At the r²SCAN+rVV10 level, C8H14O10 [P21/c] shows a C 2p PDOS per atom integrated over occupied states of 2.4, a C 2p-band center vs. VBM (occupied states) of -4.74 eV, a H 1s PDOS per atom integrated over occupied states of 0.5, a H 1s-band center vs. VBM (occupied states) of -5.58 eV, an O 2p PDOS per atom integrated over occupied states of 4.7 and an O 2p-band center vs. VBM (occupied states) of -3.36 eV. At the r2SCAN level, Nb8W [I4/mmm] shows a Nb 4d PDOS per atom integrated over occupied states of 4.2, an occupied Nb 4d band center relative to the Fermi level of -1.70 eV, a W 5d PDOS per atom integrated over occupied states of 4.9 and an occupied W 5d band center relative to the Fermi level of -1.97 eV. At the r2SCAN level, Ba2IrAgC [P4/mmm] shows a C 2p PDOS per atom integrated over occupied states of 3.6 and an occupied C 2p band center relative to the Fermi level of -3.00 eV. According to r²SCAN+rVV10, Ni2HfTe3 [P21/m] has a Ni 3d PDOS per atom integrated over occupied states of 8.9, an occupied Ni 3d band center relative to the Fermi level of -1.90 eV, a Hf 5d PDOS per atom integrated over occupied states of 3.1, an occupied Hf 5d band center relative to the Fermi level of -2.85 eV, a Te 5s PDOS per atom integrated over occupied states of 1.8 and an occupied Te 5s band center relative to the Fermi level of -11.52 eV. According to r²SCAN+U, Ac4Co3FeO12 [P-1] has a Co 3d PDOS per atom integrated over occupied states of 7.0, a Co 3d-band center vs. VBM (occupied states) of -3.37 eV, a Fe 3d PDOS per atom integrated over occupied states of 5.6, a Fe 3d-band center vs. VBM (occupied states) of -6.33 eV, an Ac 6d PDOS per atom integrated over occupied states of 1.0 and an Ac 6d-band center vs. VBM (occupied states) of -3.48 eV. According to r2SCAN, Hf2Co17 [R-3m] has a Hf 5d PDOS per atom integrated over occupied states of 3.1, an occupied Hf 5d band center relative to the Fermi level of -2.97 eV, a Co 3d PDOS per atom integrated over occupied states of 7.8 and an occupied Co 3d band center relative to the Fermi level of -2.95 eV. According to r2SCAN, barium oxide [P63/mmc] has a Ba 5p PDOS per atom integrated over occupied states of 5.9, a Ba 5p-band center vs. VBM (occupied states) of -10.94 eV, an O 2p PDOS per atom integrated over occupied states of 5.5 and an O 2p-band center vs. VBM (occupied states) of -0.80 eV. At the r²SCAN+rVV10 level, La3AsN [C2/m] shows a La 5d PDOS per atom integrated over occupied states of 1.9, an occupied La 5d band center relative to the Fermi level of -2.26 eV, a La 4f PDOS per atom integrated over occupied states of 0.2, an occupied La 4f band center relative to the Fermi level of -2.17 eV, an As 4s PDOS per atom integrated over occupied states of 1.5 and an occupied As 4s band center relative to the Fermi level of -10.60 eV. According to r2SCAN, Ta2GaC [R-3m] has a C 2p PDOS per atom integrated over occupied states of 3.2 and an occupied C 2p band center relative to the Fermi level of -5.50 eV. According to r2SCAN, Ta5W4Mn [P4/mmm] has a Ta 5d PDOS per atom integrated over occupied states of 4.0, an occupied Ta 5d band center relative to the Fermi level of -2.24 eV, a W 5d PDOS per atom integrated over occupied states of 5.0, an occupied W 5d band center relative to the Fermi level of -2.10 eV, a Mn 3d PDOS per atom integrated over occupied states of 5.9 and an occupied Mn 3d band center relative to the Fermi level of -1.57 eV. According to r2SCAN, TiPd2 [Immm] has a Ti 3d PDOS per atom integrated over occupied states of 2.7, an occupied Ti 3d band center relative to the Fermi level of -2.20 eV, a Pd 4d PDOS per atom integrated over occupied states of 9.3 and an occupied Pd 4d band center relative to the Fermi level of -3.29 eV. According to r²SCAN+U, Pb2Mo(PO4)(P2O7) [P21/c] has a P 3p PDOS per atom integrated over occupied states of 1.1, a P 3p-band center vs. VBM (occupied states) of -6.25 eV, an O 2p PDOS per atom integrated over occupied states of 5.0 and an O 2p-band center vs. VBM (occupied states) of -4.01 eV. According to r2SCAN, LiCo5Al6 [Cmmm] has a Co 3d PDOS per atom integrated over occupied states of 8.1, an occupied Co 3d band center relative to the Fermi level of -1.86 eV, an Al 3p PDOS per atom integrated over occupied states of 2.4 and an occupied Al 3p band center relative to the Fermi level of -4.09 eV. At the r2SCAN level, SrAu2S4 [I41/a] shows an Au 5d PDOS per atom integrated over occupied states of 9.1, an Au 5d-band center vs. VBM (occupied states) of -4.33 eV, a S 3p PDOS per atom integrated over occupied states of 4.8 and a S 3p-band center vs. VBM (occupied states) of -2.33 eV. According to r2SCAN, CaPdGaGe2 [I4mm] has a Pd 4d PDOS per atom integrated over occupied states of 9.3, an occupied Pd 4d band center relative to the Fermi level of -3.90 eV, a Ga 4s PDOS per atom integrated over occupied states of 1.3, an occupied Ga 4s band center relative to the Fermi level of -6.35 eV, a Ga 4p PDOS per atom integrated over occupied states of 2.3 and an occupied Ga 4p band center relative to the Fermi level of -3.51 eV. According to r2SCAN, marcasite-type cobalt diantimonide has a Co 3d PDOS per atom integrated over occupied states of 8.1, an occupied Co 3d band center relative to the Fermi level of -1.63 eV, a Sb 5s PDOS per atom integrated over occupied states of 1.7, an occupied Sb 5s band center relative to the Fermi level of -9.35 eV, a Sb 5p PDOS per atom integrated over occupied states of 3.3 and an occupied Sb 5p band center relative to the Fermi level of -3.24 eV. According to r2SCAN, Sc3Pd2Si4 [C2/m] has a Sc 3d PDOS per atom integrated over occupied states of 1.9, an occupied Sc 3d band center relative to the Fermi level of -2.11 eV, a Pd 4d PDOS per atom integrated over occupied states of 9.3, an occupied Pd 4d band center relative to the Fermi level of -4.15 eV, a Si 3p PDOS per atom integrated over occupied states of 3.1 and an occupied Si 3p band center relative to the Fermi level of -3.51 eV. According to r²SCAN+U, CaLa2CoO6 [P21/c] has an O 2p PDOS per atom integrated over occupied states of 4.9 and an O 2p-band center vs. VBM (occupied states) of -1.89 eV. According to r2SCAN, Y6Al2N [Fm-3m] has an Y 4d PDOS per atom integrated over occupied states of 2.0, an occupied Y 4d band center relative to the Fermi level of -1.74 eV, an Al 3p PDOS per atom integrated over occupied states of 2.5, an occupied Al 3p band center relative to the Fermi level of -1.73 eV, a N 2p PDOS per atom integrated over occupied states of 4.1 and an occupied N 2p band center relative to the Fermi level of -4.40 eV. At the r²SCAN+U level, Na2LiMnF6 [P21/c] shows a Mn 3d PDOS per atom integrated over occupied states of 4.8, a Mn 3d-band center vs. VBM (occupied states) of -3.91 eV, a F 2p PDOS per atom integrated over occupied states of 5.7 and a F 2p-band center vs. VBM (occupied states) of -3.77 eV. At the r2SCAN level, Ag2(NO3)Br [Pnma] shows an O 2p PDOS per atom integrated over occupied states of 4.5 and an O 2p-band center vs. VBM (occupied states) of -4.44 eV. At the r2SCAN level, Pd4AuAl [Cmmm] shows a Pd 4d PDOS per atom integrated over occupied states of 9.4, an occupied Pd 4d band center relative to the Fermi level of -2.59 eV, an Au 5d PDOS per atom integrated over occupied states of 9.6, an occupied Au 5d band center relative to the Fermi level of -4.73 eV, an Al 3p PDOS per atom integrated over occupied states of 2.0 and an occupied Al 3p band center relative to the Fermi level of -4.25 eV. According to r²SCAN+rVV10, La3SeS2 [P-3m1] has a La 5d PDOS per atom integrated over occupied states of 2.1, a La 4f PDOS per atom integrated over occupied states of 0.2, an occupied La 4f band center relative to the Fermi level of -2.37 eV, a Se 4p PDOS per atom integrated over occupied states of 4.4, an occupied Se 4p band center relative to the Fermi level of -4.36 eV and a S 3p PDOS per atom integrated over occupied states of 4.5. According to r2SCAN, TaFe3 [R3m] has a Ta 5d PDOS per atom integrated over occupied states of 4.1, an occupied Ta 5d band center relative to the Fermi level of -2.78 eV, a Fe 3d PDOS per atom integrated over occupied states of 6.7 and an occupied Fe 3d band center relative to the Fermi level of -2.83 eV. According to r2SCAN, Rb2PuO5 [P4/mmm] has a Rb 4p PDOS per atom integrated over occupied states of 6.0, an occupied Rb 4p band center relative to the Fermi level of -9.46 eV, a Pu 6d PDOS per atom integrated over occupied states of 1.7, an occupied Pu 6d band center relative to the Fermi level of -3.66 eV, a Pu 5f PDOS per atom integrated over occupied states of 4.9 and an occupied Pu 5f band center relative to the Fermi level of -2.04 eV. According to r2SCAN, Rb4BaGe3O9 [C2] has a Ge 4p PDOS per atom integrated over occupied states of 1.0, a Ge 4p-band center vs. VBM (occupied states) of -3.38 eV, an O 2p PDOS per atom integrated over occupied states of 5.2 and an O 2p-band center vs. VBM (occupied states) of -1.55 eV. At the r2SCAN level, SrLa2SnN4 [Cmcm] shows a La 5d PDOS per atom integrated over occupied states of 1.5, a La 5d-band center vs. VBM (occupied states) of -2.07 eV, a La 4f PDOS per atom integrated over occupied states of 0.2, a La 4f-band center vs. VBM (occupied states) of -1.24 eV, a Sn 5s PDOS per atom integrated over occupied states of 1.0 and a Sn 5s-band center vs. VBM (occupied states) of -8.34 eV. At the r²SCAN+rVV10 level, C17H15NO [P-1] shows a N 2p PDOS per atom integrated over occupied states of 3.7 and a N 2p-band center vs. VBM (occupied states) of -6.63 eV. According to r2SCAN, Sc3PTe2 [C2/m] has a Sc 3d PDOS per atom integrated over occupied states of 1.9, an occupied Sc 3d band center relative to the Fermi level of -2.80 eV, a P 3p PDOS per atom integrated over occupied states of 4.1, an occupied P 3p band center relative to the Fermi level of -3.62 eV, a Te 5s PDOS per atom integrated over occupied states of 1.7 and an occupied Te 5s band center relative to the Fermi level of -12.42 eV. According to r2SCAN, Ca3Pd4Sn2 [C2/m] has a Pd 4d PDOS per atom integrated over occupied states of 9.5, an occupied Pd 4d band center relative to the Fermi level of -3.01 eV, a Sn 5s PDOS per atom integrated over occupied states of 1.5, an occupied Sn 5s band center relative to the Fermi level of -7.64 eV, a Sn 5p PDOS per atom integrated over occupied states of 3.3 and an occupied Sn 5p band center relative to the Fermi level of -2.68 eV. At the r²SCAN+rVV10 level, La4GeAsN [Cmcm] shows a La 5d PDOS per atom integrated over occupied states of 1.8, an occupied La 5d band center relative to the Fermi level of -2.31 eV, a La 4f PDOS per atom integrated over occupied states of 0.2, an occupied La 4f band center relative to the Fermi level of -2.02 eV, a Ge 4s PDOS per atom integrated over occupied states of 1.4 and an occupied Ge 4s band center relative to the Fermi level of -7.91 eV. At the r2SCAN level, Y3Ir9Sn3Si2 [P-62m] shows a Sn 5p PDOS per atom integrated over occupied states of 2.7, an occupied Sn 5p band center relative to the Fermi level of -4.26 eV, a Si 3p PDOS per atom integrated over occupied states of 2.7 and an occupied Si 3p band center relative to the Fermi level of -4.98 eV.